Simulation summary

- isolated system of one neutral beryllium atom and one neutral calcium atom, minimum-energy electronic state among those found: scalar-relativistic r2SCAN energy of the next electron configuration found above the lowest (0.125 Å apart) 0.32 eV, energy of the next electron configuration found above the lowest (0.15 Å apart) 0.63 eV, energy of the next electron configuration found above the lowest (0.25 Å apart) 0.59 eV, energy of the next electron configuration found above the lowest (0.3 Å apart) 0.09 eV, energy of the next electron configuration found above the lowest (0.35 Å apart) 0.11 eV, energy of the next electron configuration found above the lowest (0.4 Å apart) 0.01 eV
- isolated system of one neutral aluminum atom and one neutral technetium atom, minimum-energy electronic state among those found: scalar-relativistic r2SCAN energy of the next electron configuration found above the lowest (1.8 Å apart) 0.19 eV, energy of the next electron configuration found above the lowest (2 Å apart) 0.87 eV, energy of the next electron configuration found above the lowest (2.2 Å apart) 0.54 eV
- isolated system of one neutral potassium atom and one neutral palladium atom, minimum-energy electronic state among those found: scalar-relativistic r2SCAN energy of the next electron configuration found above the lowest (0.25 Å apart) 0.15 eV, energy of the next electron configuration found above the lowest (0.3 Å apart) 0.57 eV, energy of the next electron configuration found above the lowest (0.4 Å apart) 0.16 eV, energy of the next electron configuration found above the lowest (0.5 Å apart) 0.14 eV, energy of the next electron configuration found above the lowest (0.6 Å apart) 0.59 eV
- an isolated pair of neutral Tc and Ag atoms, lowest electronic state found: scalar-relativistic r2SCAN energy of the next electron configuration found above the lowest (0.35 Å apart) 0.07 eV, energy of the next electron configuration found above the lowest (0.4 Å apart) 0.30 eV, energy of the next electron configuration found above the lowest (0.5 Å apart) 0.22 eV, energy of the next electron configuration found above the lowest (0.6 Å apart) 0.59 eV, energy of the next electron configuration found above the lowest (0.7 Å apart) 0.61 eV, energy of the next electron configuration found above the lowest (0.8 Å apart) 0.56 eV
- an isolated pair of neutral Cu and Kr atoms, lowest electronic state found: scalar-relativistic r2SCAN energy of the next electron configuration found above the lowest (0.25 Å apart) 0.45 eV, energy of the next electron configuration found above the lowest (0.4 Å apart) 0.14 eV, energy of the next electron configuration found above the lowest (0.45 Å apart) 0.95 eV, energy of the next electron configuration found above the lowest (0.5 Å apart) 0.09 eV, energy of the next electron configuration found above the lowest (0.6 Å apart) 0.28 eV
- an isolated pair of neutral Mg and Ba atoms, lowest electronic state found: scalar-relativistic r2SCAN energy of the next electron configuration found above the lowest (2.4 Å apart) 0.57 eV, energy of the next electron configuration found above the lowest (2.6 Å apart) 0.32 eV, energy of the next electron configuration found above the lowest (2.8 Å apart) 0.05 eV, energy of the next electron configuration found above the lowest (3 Å apart) 0.19 eV, energy of the next electron configuration found above the lowest (3.25 Å apart) 0.17 eV, energy of the next electron configuration found above the lowest (3.5 Å apart) 0.02 eV
- isolated system of one neutral gallium atom and one neutral antimony atom, minimum-energy electronic state among those found: scalar-relativistic r2SCAN energy of the next electron configuration found above the lowest (0.4 Å apart) 0.85 eV, energy of the next electron configuration found above the lowest (0.45 Å apart) 0.20 eV, energy of the next electron configuration found above the lowest (0.5 Å apart) 0.83 eV, energy of the next electron configuration found above the lowest (0.6 Å apart) 0.14 eV, energy of the next electron configuration found above the lowest (0.7 Å apart) 0.90 eV, energy of the next electron configuration found above the lowest (1.8 Å apart) 0.81 eV
- an isolated pair of neutral V and Au atoms, lowest electronic state found: scalar-relativistic r2SCAN energy of the next electron configuration found above the lowest (1.6 Å apart) 0.66 eV, energy of the next electron configuration found above the lowest (1.8 Å apart) 0.21 eV, energy of the next electron configuration found above the lowest (2 Å apart) 0.03 eV, energy of the next electron configuration found above the lowest (2.2 Å apart) 0.04 eV
- isolated system of one neutral scandium atom and one neutral mercury atom, minimum-energy electronic state among those found: scalar-relativistic r2SCAN energy of the next electron configuration found above the lowest (0.3 Å apart) 0.36 eV, energy of the next electron configuration found above the lowest (0.35 Å apart) 0.28 eV, energy of the next electron configuration found above the lowest (0.45 Å apart) 0.17 eV, energy of the next electron configuration found above the lowest (0.5 Å apart) 0.16 eV, energy of the next electron configuration found above the lowest (0.6 Å apart) 0.94 eV, energy of the next electron configuration found above the lowest (0.7 Å apart) 0.81 eV
- isolated system of one neutral chlorine atom and one neutral niobium atom, minimum-energy electronic state among those found: scalar-relativistic r2SCAN energy of the next electron configuration found above the lowest (0.8 Å apart) 0.86 eV, energy of the next electron configuration found above the lowest (0.9 Å apart) 0.38 eV, energy of the next electron configuration found above the lowest (1 Å apart) 0.46 eV, energy of the next electron configuration found above the lowest (1.1 Å apart) 0.01 eV, energy of the next electron configuration found above the lowest (1.2 Å apart) 0.05 eV, energy of the next electron configuration found above the lowest (1.3 Å apart) 0.40 eV
- isolated system of one neutral nitrogen atom and one neutral zirconium atom, minimum-energy electronic state among those found: scalar-relativistic r2SCAN energy of the next electron configuration found above the lowest (1.4 Å apart) 0.83 eV, energy of the next electron configuration found above the lowest (1.5 Å apart) 0.83 eV
- an isolated pair of neutral Kr and W atoms, lowest electronic state found: scalar-relativistic r2SCAN energy of the next electron configuration found above the lowest (0.45 Å apart) 0.51 eV, energy of the next electron configuration found above the lowest (0.5 Å apart) 0.98 eV, energy of the next electron configuration found above the lowest (0.6 Å apart) 0.90 eV, energy of the next electron configuration found above the lowest (0.7 Å apart) 0.86 eV, energy of the next electron configuration found above the lowest (0.8 Å apart) 0.83 eV, energy of the next electron configuration found above the lowest (0.9 Å apart) 0.81 eV